Q: What does mBEEF give for barium silicide (Ba₃Si₅) (space group P6̄2m) (on the lattice of Sr3Si5)?
A: The density of states N(E) averaged over approximately EF ± 0.2 eV is 0.314 states/eV per atom.